Computed values

Within MS-B86bl, CaIrSn in P4/nmm is found to have a volume of 23.4 Å³ per atom.
Ga₂AsSb in Cm was studied in PET-OMAD-S (machine-learned potential), where its volume equals 25.5 Å³ per atom.
Within DFT (r2SCAN), Y₂Ag₂SeS₃ in Cm is found to have a volume of 24.2 Å³ per atom.
AgAu₂TeSe₃I in Cm was studied in vdW-DF3-opt2 (remark: doubtful: it relaxed to a cell whose proportions differ from the given one's by over 8%), where its volume equals 27.4 Å³ per atom.
Within MACE-MPA-0 (machine-learned potential), intermetallic ZrCoZn in Cmcm (+1.6% uniaxial strain along [001]) is found to have a volume of 15.5 Å³ per atom.
Within DFT (PBEsol), intermetallic VAu₅ in P2/m (+0.75% biaxial strain in the (001) plane) is found to have a volume of 16.7 Å³ per atom.
Within rVV10, the copper chromium bromide Cu₂CrBr₆ in R3̄ is found to have a volume of 24.6 Å³ per atom.
the indium gallium aluminum antimonide In₂GaAl₂Sb₅ in R3m (at 0.5 GPa) was studied in DFT (LDA), where its volume equals 30.1 Å³ per atom.